Calculated properties

## elementary step MoO2Cl2* → MoOCl2* + O* on Al-covered Mo(321) with 5.4 preadsorbed Al atoms per nm², in-plane cell area 1.11 nm²
rev-vdW-DF2 results
stretched Mo-O bond length in the TS geometry (bond breaking): 2.98 angstrom
imaginary frequency of the transition state (magnitude, rigid slab): 106 cm-1
net Bader charge of the adsorbate at the transition state: -3.70 e
ZPE correction to Ea,fwd: -0.02 eV